Calculated properties

crystal	symmetry	case	functional	remark	result
rhodium metal	Fm-3m	substitutional V on the Rh site at the 1/2⟨110⟩ edge dislocation, Burgers vector b = 1/2⟨110⟩, ξ = ⟨112⟩, glide on (111), linear defect density of 1 per 9.3 Å	r2SCAN on PBEsol geometries	this method missed its lab check in other metals	E_b to the dislocation, positive if attractive 0.15 eV
BiSbTe3	P2/m	substitutional tin on the antimony site, ordered alloy, chemical potentials referenced to the elemental phases	hybrid DFT (HSE06)	an unsure finite-size correction; not checked against measurements	formation energy (E_F = E_g/2) -0.33 eV; equilibrium charge state for a mid-gap Fermi level -1 e; ΔE_f(q = -1) with the Fermi energy at the VBM -0.01 eV
reaction Ti(CH3)2Cp2* → Ti(cyclo[CCHCHCHCH])(CH3)2(Cp)* + H* on Si-terminated C54-TiSi2(111) precovered with 2.8 (Cp) per nm²	-	A = 1.82 nm²	optB88-vdW//rev-vdW-DF2	the same calculation in rev-vdW-DF2 missed its lab check on clean surfaces' barriers; the surface itself rearranges	energy barrier for the surface reaction from the adsorbed initial state 1.61 eV; transition-state energy relative to the gas-phase reactant 0.66 eV; TS energy shift, covered minus clean surface, gas-referenced 0.32 eV
amorphous indium gallium zinc oxide with an atomic ratio of In:Ga:Zn = 2:1:1	-	O atom (bonded to 2 In, 1 Ga and 1 Zn; 2.80 Å from the defect) at an O vacancy holding one H (charge -1; as H on metal; the missing O was bonded to 3 In and 1 Zn; nearest metals Zn at 1.7 Å, In at 1.9 Å, In at 2.0 Å, In at 2.4 Å and Ga at 3.7 Å)	HSE06 on r2SCAN geometries	such values missed their lab check; a learned potential made the glass; it may ionize in a larger cell; metals trap two of the electrons, and in HSE06 such forms are almost never as stable as charge +1	C_Q(¹⁷O) 1.10 MHz
β-Si3N4(0001) with 6.0 NH2/nm² and 6.0 NH/nm²	-	band of the N-H stretch of weakly hydrogen-bonded NH bonded to two Si (one mode per cell) at the reacting site after the step N-H* + HfCl4 → N-HfCl3* + HCl, simulation cell of 1.5 nm²	DFT-PBEsol	not checked against measurements; the product may have lower forms; rough, from few k-points	per-cell infrared absorption intensity summed over x and y in the surface plane 86 km/mol
La2O3(0001) (hexagonal, hydroxylated, 10.0 OH/nm²)	-	band of the antisymmetric Hf-O stretch of O bonded to Hf and three La (mixed with the antisymmetric La-O stretch of O bonded to Hf and three La; one mode per cell) at the reacting site after the step O-H* + O-HfCl3* → (O)2HfCl2* + HCl (earlier: HfCl4 binds at O-H and loses Cl as HCl), simulation cell of 1.2 nm²	DFT-PBEsol	not checked against measurements; one of several forms of this termination; the product may have lower forms; less sure, as it couples to atoms that were held	infrared intensity per cell for polarization perpendicular to the surface 0.6 km/mol
acetic acid-assisted hydrolysis of the Si-N bond of Si(OH)3-N(SiH3)2 (a cluster model of silicon nitride) in aqueous solution	-	with 3 extra explicit water molecules and 1 M etchant, via an associative route	r2SCAN-D4/SMD//B3LYP-D4	this method missed its lab check; in ωB97M-V/SMD it lies below a neighboring minimum, so is no barrier from that side	G_rel of transition state 2 (H transfer and Si–N bond rupture, 25 °C, zero at the isolated reactants) 39.3 kJ mol⁻¹
solid Co(C15H23Si2)(cod) (C15H23Si2 has SMILES C[Si](C)(C)c1cc([Si](C)(C)C)[c-]2ccccc12)	-	4 formula units per primitive cell of the P21/c molecular crystal	PBE0-D4//rev-vdW-DF2	the same calculation in rev-vdW-DF2 missed its lab check on differences between like compounds	ΔE_sub (static, no vibrations) 118.9 kJ mol⁻¹; heat of sublimation at 298 K (approximated as static energy − 2RT) 113.9 kJ mol⁻¹; D4 vdW part of the vibrationless sublimation energy 144.3 kJ mol⁻¹
Si-O bond hydrolysis of Si(OH)3-OH with H2SO4 assistance in aqueous medium	-	3 more waters included explicitly, 1 mol dm⁻³ etchant with its components already associated, proceeds associatively	B3LYP-D4/C-PCM	this method missed its lab check	Gibbs free energy rise ΔG (25 °C, between the two barrier-defining points of ωB97M-V) 60.9 kJ mol⁻¹
clean AlAs(001) c(4×4)β	-	reaction In(CH3)3(g) → In(CH3)2* + CH3* (dissociative adsorption) at the two atoms of one dimer (bare As and bare As), middle dimer of its block, 1.28 nm² cell	HSE06-D3(BJ)//r2SCAN+rVV10	not checked against measurements	ΔE_ads of the pre-reaction complex (negative when bound) -0.76 eV; reaction energy from the separated reactants to the product, at the best site found -1.95 eV
m-zirconium dioxide	-	pair made of substitutional lanthanum on the zirconium site and substitutional titanium on the zirconium site, charge -2, spin 1/2, about C1 symmetry, nucleus: Zr with 7 O at 2.06 to 2.23 Å, 3.27 Å from the atom with the most spin	DD-PBE0 on HSE06 geometries	hardly checked against measurements for such a metal; the isotropic part is numerically unsure by about 3 MHz; the isotropic part lacks core polarization	⁹¹Zr Fermi contact term A_iso -2.99 MHz
N2H4* → 2 NH2* on acac-precovered Ir(211) (1.6 acac/nm²)	-	1.82 nm² cell, acac: acetylacetonate	rev-vdW-DF2	this method missed its lab check on clean surfaces' barriers; the layer has a lower arrangement that the search missed; the layer rearranges into a higher form than its reference, and a lower one may exist; the search may have missed a lower arrangement of the layer; any barrier to entering the layer is left out	transition-state energy relative to the gas-phase reactant -1.81 eV
H-terminated Ge(001)-(2×1) except at the reaction site	-	reaction I* + H* → HI(g) (recombinative desorption) at the two atoms of one dimer (Ge-I and Sn-H), surface supercell of 2.56 nm²	r2SCAN+rVV10	-	d(I–H) at the TS (bond formed) 1.64 Å; TS bond length of the Sn–H bond that is cleaved 3.08 Å; TS bond length of the Ge–I bond that is cleaved 2.96 Å; lower limit of the transition-state imaginary frequency 24 1/cm
shorted capacitor of (0001)-oriented wurtzite-type GaN with (001)-oriented, SrO-terminated SrNbO3 electrodes	-	8 cation planes thick, cubic perovskite SrNbO3 strained to fit the film, abrupt single-domain model, at the interface that the polarization points toward	r2SCAN+rVV10	not checked against measurements; an electrode reconstructed	areal number density of film Ga to electrode Sr contacts 10.1 per nm²; minimum distance between Ga in the film and Sr in the electrode 3.31 Å; average contact length d_avg from gallium in the film to strontium in the electrode 3.42 Å
N2H4* on CH2CHCH2-precovered Ru(0001), 2.9 CH2CHCH2 nm⁻²	-	A = 1.02 nm²	optB88-vdW//rev-vdW-DF2	the same calculation in rev-vdW-DF2 missed its lab check on clean surfaces	ΔE_ads (negative for stable adsorption) -1.10 eV; ΔE_ads relative to the clean surface (positive = weaker adsorption) 0.57 eV
gaseous GeCl2I	-	name: dichloroiodogermyl radical	binary-encounter-Bethe (BEB) theory on G0W0 levels//ωB97X-D3(BJ)	not checked against measurements	total EI cross section (10 eV) 0.0750 Å²; total EI cross section (12 eV) 0.842 Å²; total EI cross section (15 eV) 3.39 Å²; total EI cross section (20 eV) 7.41 Å²; total EI cross section (30 eV) 12.3 Å²; total EI cross section (50 eV) 15.4 Å²
diamond-cubic germanium	-	pair made of a substitutional aluminum impurity and interstitial lithium, most stable geometry for each charge state	DFT (r2SCAN)	-	relaxation volume in charge state 0 9.2 Å3; biaxial strain coefficient of the formation energy, (001) plane, tensile strain positive, charge state q = 0 -54 meV/%; strain derivative of the defect formation energy for uniaxial stress along [110] (tensile strain positive), charge state 0, minimum over defect orientations -31 meV/%; strain derivative of the defect formation energy for uniaxial stress along [110] (tensile strain positive), charge state 0, maximum over defect orientations -22 meV/%
bare W(110)	-	gain peak (mostly the C-C stretch of C bonded to three C and Ru) in the infrared difference spectrum (after less before, reacting groups only, field normal to the surface, 20 cm-1 line width) of the step Ru(dmbd)(CO)3 → Ru(dmbd)(CO)2* + CO* (dmbd = 2,3-dimethylbutadiene), 1.1 nm² cell	r2SCAN+rVV10	not checked against measurements; the product may have lower forms	IR intensity increase ΔI per cell, as one line of the same peak height 5.7 km/mol
gas-phase oxidative addition Mo(EtCp)2 + HCl → MoH(EtCp)2Cl	-	-	PW6B95-D3(BJ)//ωB97X-D3(BJ)	the same calculation in ωB97M-V missed its lab check on transition metals' reaction enthalpies	molar reaction enthalpy Δ_rH at T = 298 K -173.0 kJ mol⁻¹
SiO2 film on (11-20)-oriented 4H-SiC	-	C vacancy (charge -2; 6.9 Å into the 4H-SiC from the interface; nearest its centre are Si at 1.2 Å, Si at 1.8 Å and Si at 1.9 Å) in a stack	PBEsol on HSE06 geometries	atoms' shifts narrowly missed their lab check; one small model of the interface	initial-state Si 2p BE with the defect minus that without it, for one atom 1.2 Å from the defect center -0.89 eV; initial-state Si 2p BE with the defect minus that without it, for one atom 1.8 Å from the defect center -1.18 eV; defect-induced initial-state Si 2p binding-energy shift averaged over 2 atoms 1.9 Å from the defect center -1.28 eV; initial-state ΔBE(C 1s) due to the defect (single atom, 3rd highest ΔBE of 3 site types 3.0 Å from defect center) -1.14 eV; initial-state C 1s chemical shift caused by the defect, mean over 2 atoms at d = 3.0 Å from the defect's centre, the 2nd highest of 3 groups there -0.99 eV; initial-state C 1s binding-energy shift caused by the defect (mean over 3 atoms 3.0 Å from the defect's centre, the highest in value of 3 sorts there) -0.50 eV
C on O's site with added F near the interface of amorphous HfO2 on amorphous In2O3	-	6.4 Å into the amorphous In2O3 from interface 1	hybrid DFT (HSE06)	one site in one model; includes a wider rearrangement of the stack; a lower state of another sort isn't counted; an unsure charge correction; its depth differs with its charge; not checked against measurements	binding energy (positive if bound) relative to interstitial F 5.8 Å into the amorphous In2O3, Fermi level at the VBM of amorphous In2O3 0.85 eV; E_b(F) referenced to F interstitial 5.8 Å inside a-In2O3, bound > 0, E_F = midgap of a-In2O3 0.85 eV; E_bind (> 0 if bound) relative to interstitial F 5.8 Å into amorphous In2O3, E_F at CBM (a-In2O3) 0.85 eV
bare rutile GeO2(110)	-	ordered monolayer of the amine C4H11N (R-NH2 → RNH2*, R = butyl), grafting density 4.2 molecules/nm², 3 per simulation cell	rev-vdW-DF2	this kind of calculation missed its lab check; sensitive to the slab's thickness; not every molecule is bonded to the surface	molecular layer thickness, taken as the vertical distance from the uncoated surface's top atom to the layer's top atom, H not counted 4.8 Å
YF3(010)	-	ligand transfer F* + TiCl4 → Cl* + TiFCl3, which hands Cl to a top Y atom (originally bonded to 8 F), 1.66 nm² cell	HSE06-D3(BJ)//r2SCAN+rVV10	r2SCAN+rVV10 missed its lab check on barriers; a higher saddle may lie on the way; a lower path may exist; the saddle may be that of another motion	forward activation energy, relative to the initial state (IS) 0.55 eV; energy of the TS referenced to the separated reactants -0.53 eV; barrier for the reverse step, starting from the adsorbed products 0.70 eV
bare TiN(100)	-	Br atom (bonded to Ti of the surface; one of 2 alike) of reacted Br2 (split into 2 × Br (on Ti)), coverage 0.86 per nm²	PBEsol ΔSCF on r2SCAN+rVV10 geometries	its lab check passed, but had no case like this; other products may be lower	Br 3d5/2 core-level binding energy relative to E_F (calibrated against one experimental peak) 68.33 eV
clean (11-20) face of GaN	-	neutral Sn atom on Ga's site, surface supercell of 1.14 nm²	r2SCAN+rVV10	-	average distance from the tin atom in the uppermost atomic layer to the host atoms bonded to it 2.10 Å; average bond distance ⟨r⟩ to the surrounding host atoms for Sn in the second atomic plane 2.05 Å; mean distance from Sn in the third atomic layer to its bonded host neighbours 2.05 Å; mean Sn-host bond length, fourth atomic layer 2.05 Å; mean Sn–host nearest-neighbor distance in the fifth atomic layer 2.05 Å
clean Ti(0001)	-	Si atom (in SiH3; bonded to 3 H, and to 3 Ti of the surface) of the adsorbed product of the step SiH4 → SiH3* + H*, surface coverage 0.84 nm⁻²	PBEsol ΔSCF on r2SCAN+rVV10 geometries	not checked against measurements; the product may have lower forms	work-function-corrected Si 2p3/2 binding energy shift vs. Si with 4 bonded H neighbours in SiH4 vapour (Φ of the adsorbate-free surface added) -3.11 eV
α-cristobalite SiO2(101) slab bearing 4.9 single silanols (≡Si-OH) per square nanometer of surface	-	band of the Si-O stretch of OH bonded to Si (mixed with the bend of OH bonded to Si; motion of the slab's own bonds; the lower in wavenumber of 2 such; 2 modes per cell) at the reacting site after the step O-HfBr3* + H2O → O-HfBr2(OH)* + HBr (earlier: HfBr4 binds at O-H and loses Br as HBr), simulation cell of 1.6 nm²	DFT-PBEsol	not checked against measurements; the product may have lower forms	infrared intensity per cell for polarization perpendicular to the surface 93 km/mol
gaseous Hnacnac	-	name: N,N'-dimethyl-2,4-pentanediimine (enamine)	CCSD(T)//ωB97X-D3(BJ)	-	first vertical ionization energy 7.11 eV; adiabatic ionisation energy 6.92 eV
amorphous Al2O3 between Pt(111) electrodes	-	O atom (bonded to 3 Al at 1.78 to 1.84 Å; 4.8 Å into the amorphous Al2O3 from the electrode's outer plane) in a stack	DFT (r2SCAN)	one small model of the interface	ground-state atoms-in-molecules (AIM) charge on O -1.72 e; screening charge (electrons gained) on the core-hole atom in bands within roughly 1 eV of E_F 0.00
the reaction Al(C2H5)3* + CuCl* → Al(C2H5)3Cl* + Cu* on Al/Cu-terminated θ-CuAl2(101)	-	-	rev-vdW-DF2	this method missed its lab check; the path's real top is probably higher; only an estimate, as no saddle converged	barrier height from the separately adsorbed reactants 0.97 eV
zirconium nitride	Fm-3m	Fe solute, rich limits from the elemental reference phases or the onset of spontaneous vacancy formation, neglecting secondary compound phases	RPBE on r2SCAN geometries	not checked against measurements	Zr-rich equilibrium activation enthalpy of interstitial diffusion, with its most stable site as the zero of energy 3.67 eV; N-rich equilibrium activation enthalpy of interstitial diffusion, with its most stable site as the zero of energy 5.32 eV
reduced-density amorphous InGaZnO4 (ρ = 4.75 g cm⁻³)	-	O atom (bonded to 2 In and 2 Zn; 2.70 Å from the defect) at an O vacancy holding two H (charge 0; as two H on metals; the missing O was bonded to 1 In and 3 Zn; nearest metals Zn at 1.8 Å, In at 1.9 Å, Zn at 2.0 Å, Zn at 3.2 Å and Zn at 3.2 Å)	LAK on r2SCAN geometries	such values missed their lab check; a learned potential made the glass; includes a lasting rearrangement of the glass	C_Q(¹⁷O) 2.40 MHz